1. isolated Mo adatom at the A-type step (square microfacet) of Os(0001): r2SCAN+rVV10 shortest distance to an Os atom at the bottom of the step 2.48 Å, AIM atomic charge at the step's foot 0.69 e, magnitude of the Hirshfeld-partitioned spin moment at the step foot 0.00 μ_B